[MACE-MPA-0 (machine-learned potential)] ZrSe2 (space group Pa-3) (remark: doubtful: it includes the strain energy of another functional's geometry): total-energy difference E − E_P42/nmc = 26.62 meV/atom